Calculated properties

- monoclinic ordered Rb$_{0.5}$Li$_{0.5}$F (C2/c, No. 15): HSE06 calculated bandgap energy 8.6 eV
- monoclinic ordered SeI$_{0.5}$Br$_{0.5}$ (C2/c, No. 15): HSE06 calculated bandgap energy 1.1 eV
- AlCa2O6Ti (C2/m, #12): HSE06 calculated bandgap energy 0.0 eV
- trigonal CeYSbI$_2$ (P3m1, No. 156): r2SCAN+rVV10 calculated bandgap energy 0.0 eV